formula & space group & case & functional & remark & result \\
\hline
monoclinic AuGe₄P₂ & C2/m, no. 12 & - & DFT-PBEsol & - & DOS within ~0.2 eV of EF 0.286 states/eV per atom \\
tetragonal SrY₂F₈ & P4/mmm, no. 123 & - & DFT-PBEsol & doubtful & hole conductivity effective mass (directional harmonic mean) 2.678 m₀ \\
tetragonal WOBr₄ & I4, no. 79 & - & optPBE-vdW & - & average volume per atom 27.9 Å³ per atom \\
trigonal VSn₂PtSe₈ & P3m1, no. 156 & uniaxially strained by +0.8% along [0001] & rVV10 & - & average volume per atom 24.4 Å³ per atom \\
triclinic CuAlSSe & P1, no. 1 & ordered P1 structure with 58% unlike-atom pairs & DFT-r2SCAN & - & total energy with respect to the I212121-ordered phase 0.227 meV atom⁻¹ \\
rhombohedral MgLa₂CrO₆ & R3̄, no. 148 & under biaxial strain of +0.8% in the (0001) plane & DFT-r2SCAN & - & optical reflectance for 589 nm light 15.20 %; n(589 nm) 2.245; k at 589 nm 0.243; n(193 nm) 2.290; k at 193 nm 1.191 \\
hexagonal MnCN₂ & P6₃/mmc, no. 194 & cell parameters taken from CoCN₂ & DFT (LDA) & - & net magnetic moment μ 0.50 μB per atom \\
Hf5Au & C2/m & on the lattice of Nb5Au & DFT-r2SCAN & - & DOS within ~0.2 eV of EF 1.100 states/eV per atom \\
cubic Zr₃Rh & Pm3̄n, no. 223 & cell parameters taken from Nb₃Rh & DFT-PBEsol & - & nearest-neighbor distance averaged over all atoms 2.627 angstrom; mean distance d_avg of the 14 nearest atoms from the Zr site 2.966 angstrom \\
Li6UO6 & R-3m & +3% biaxial strain in the (0001) plane, other dimensions held & DFT-r2SCAN & - & total (electronic + ionic) dielectric constant 7.3 \\
ThBi & R-3m & -1% uniaxial strain along [0001] & DFT-PBEsol & - & average volume per atom 29.9 Å³ per atom \\
rhombohedral VZrCN & R3m, no. 160 & - & PET-OMAD-S (machine-learned potential) & - & average volume per atom 10.4 Å³ per atom \\
cubic CrAu₃ & Pm3̄m, no. 221 & under biaxial strain of +1% in the (001) plane & TM & - & net magnetic moment μ 1.12 μB per atom \\
trigonal Ca₂MgO₃ & P3̄m1, no. 164 & - & DFT-PBEsol & - & bulk elastic modulus 126 GPa \\
BeHgCuS3 & Imm2 & - & DFT-PBEsol & - & DOS within ~0.2 eV of EF 0.369 states/eV per atom \\
MgMoSe4 & P2/c & - & AM05 & - & DOS within ~0.4 eV of EF 0.436 states/eV per atom \\